Computed values

PBEsol gives AlWN<sub>2</sub> (P3m1, No. 156) an enthalpy of formation of -0.68 eV per atom. HSE06@PBE gives a 2D slab of Sb<sub>2</sub>SeTe<sub>2</sub> (two layers, turned 180°, Se over a deeper Te) a calculated direct band gap of 0.679 eV. rev-vdW-DF2 predicts that a 2D slab of CdSiSeTe<sub>2</sub> (two layers, turned 180°, Te over Si) (remark: doubtful) has a work function Φ of 4.75 eV. PBEsol predicts that Cu<sub>2</sub>OS (P-4m2, No. 115) has a D<sub>calc</sub> of 5.342 g/cm3, a mean distance to the closest neighbouring atom of 2.036 Å, a lattice constant a of 3.117 Å, a c-axis lattice parameter of 5.605 Å and a mean bond length at the S site for 4-fold coordination of 2.230 Å. PBEsol gives Ga<sub>2</sub>AgLiO<sub>4</sub> (P3m1, No. 156) (1 + 1 superlattice) a D<sub>calc</sub> of 5.505 g/cm3, a mean distance to the closest neighbouring atom of 1.886 Å, a lattice constant a of 3.127 Å, a c-axis lattice parameter of 11.34 Å, a mean bond length at the Ag site for 4-fold coordination of 2.288 Å and a mean bond length at the Li site for 4-fold coordination of 1.939 Å. PBEsol predicts that Ca<sub>2</sub>TeSe (P4/mmm, No. 123) (3 + 3 superlattice) has an atomic volume of 28.4 Å³/atom. r2SCAN predicts that a 2D slab of SnSb<sub>2</sub>Se<sub>2</sub>Te<sub>2</sub> (remark: doubtful) has an ionization energy of 5.18 eV. PBEsol gives In2GaAlAs2P2 (No. 6) (4 + 4 superlattice) a D<sub>calc</sub> of 4.660 g/cm3, a mean distance to the closest neighbouring atom of 2.452 Å, a lattice constant a of 5.773 Å, a length of lattice vector b of 4.074 Å, a c-axis lattice parameter of 16.31 Å and a β angle of the conventional unit cell of 90.01 °. optB86b-vdW gives Ag<sub>3</sub>Li (I4/mmm, No. 139) an average DOS within approximately ±0.4 eV of the Fermi level of 0.284 states/eV per atom. PBEsol+D3 gives HgZnSeS (R3m) (1 + 1 superlattice) a bulk modulus B<sub>0</sub> of 64 GPa. LDA predicts that CdPb<sub>3</sub>Te<sub>2</sub>Se<sub>2</sub> (P2<sub>1</sub>/m, No. 11) (2 + 2 superlattice) has an enthalpy of formation of -0.40 eV per atom. r2SCAN+D3(BJ) gives GaIn<sub>3</sub>Se<sub>2</sub>S<sub>2</sub> (P3m1, No. 156) an effective mass of electrons of 0.15 m₀. PBE+D3(BJ) gives a sheet of WSSe (two layers, parallel, Se over W) a lattice constant a of 3.218 Å, a mean distance to the closest neighbouring atom of 2.454 Å, a z<sub>max</sub> − z<sub>min</sub> of the atomic positions of 9.524 Å and a spacing d between monolayer centers in the bilayer of 6.262 Å. PBEsol predicts that Ni<sub>3</sub>SeS (P3, No. 143) (3 + 3 superlattice) has an atomic volume of 13.7 Å³/atom. r2SCAN+rVV10 gives a sheet of WSeTe (remark: doubtful) a CBM depth below vacuum of 3.94 eV. PBEsol gives Cd2MgZnS2Se2 (P3m1) (1 + 1 superlattice) a directionally averaged hole effective mass (harmonic mean) of 0.342 m₀. PBEsol gives SnTiO<sub>4</sub> (Pmma, No. 51) (2 + 2 superlattice) a D<sub>calc</sub> of 5.058 g/cm3, a mean distance to the closest neighbouring atom of 1.974 Å, a lattice constant a of 3.909 Å, a length of lattice vector b of 3.832 Å, a c-axis lattice parameter of 10.11 Å and a mean bond length at the Ti site for 6-fold coordination of 1.972 Å. PBE predicts that WGeSi (Cmmm) has an enthalpy of formation of -0.10 eV per atom. WC gives infinite-layer CoSrO<sub>2</sub> an average DOS within approximately ±0.4 eV of the Fermi level of 0.628 states/eV per atom, a spin polarization near the Fermi level of -73.94 % and a largest single-site spin moment (m<sub>max</sub>) of 1.772 Bohr magnetons. PBE+D3(BJ) predicts that a 2D slab of GeSSe (remark: doubtful) has a CBM depth below vacuum of 5.48 eV. PBE predicts that Li2BiSbS4 (Pmma) (2 + 2 superlattice) has an enthalpy of formation of -0.65 eV per atom. PET-MAD-S 1.6 (machine-learned potential) predicts that CdZnS<sub>2</sub> (P4/mmm, No. 123) (1 + 1 superlattice) has an atomic volume of 18.4 Å³/atom. rev-vdW-DF2 predicts that TiMo2RuCN (Imm2) (1 + 1 superlattice) (remark: doubtful: it includes the strain energy of another functional's geometry) has an enthalpy of formation of -0.38 eV per atom. LDA+U predicts that a sheet of CoO2 (two layers, parallel, O over Co) has an ionization energy of 8.56 eV. PBE+D3(BJ) gives NbSTe (R3m) (remark: doubtful) an average DOS within approximately ±0.4 eV of the Fermi level of 0.767 states/eV per atom. PBE+D3(BJ) gives a sheet of PbI2 (two layers, turned 180°, I over a deeper I) a CBM depth below vacuum of 3.80 eV. PET-OMat-S (machine-learned potential) gives Ga<sub>2</sub>InAlSb<sub>4</sub> (P3m1, No. 156) (1 + 1 superlattice) an atomic volume of 31.7 Å³/atom. In experiments on RbBr (NaCl structure, Fm-3m), the density is 3.359 g/cm³. r2SCAN predicts that CsCl-type RbBr (Pm-3m, No. 221) has a D<sub>calc</sub> of 3.904 g/cm3, a mean distance to the closest neighbouring atom of 3.575 Å, a lattice constant a of 4.128 Å and a mean bond length at the Rb site for 8-fold coordination of 3.575 Å. SevenNet-l3i5 (machine-learned potential) predicts that InAlCd<sub>2</sub>Cu<sub>2</sub>Mn<sub>2</sub> (P4mm, No. 99) (1 + 1 superlattice) has a G<sub>H</sub> of 25.89 GPa, a Hill Young's modulus E<sub>H</sub> of 70.19 GPa, a single-crystal elastic constant C11 of 103.3 GPa, a single-crystal elastic constant C12 of 68.46 GPa, a single-crystal elastic constant C13 of 71.01 GPa and a single-crystal elastic constant C33 of 101.7 GPa. PBE+D3(BJ) predicts that a sheet of BiSbSe2Te has an ionization energy of 5.56 eV. SevenNet-0 (machine-learned potential) predicts that ZnCd2SeSTe (Pmn2_1) (2 + 2 superlattice) has a G<sub>H</sub> of 13.87 GPa, a Hill Young's modulus E<sub>H</sub> of 37.70 GPa, a ν<sub>H</sub> of 0.359, an isotropic aggregate V<sub>P</sub> of 3.497 km/s, a polycrystalline transverse sound velocity of 1.642 km/s and a Θ<sub>D</sub> (elastic) of 180.2 K. PET-OMat-S (machine-learned potential) predicts that PtMnSe<sub>2</sub> (Pmma, No. 51) (remark: doubtful: it relaxed to a cell whose proportions differ from the given one's by over 8%) has an atomic volume of 19.4 Å³/atom.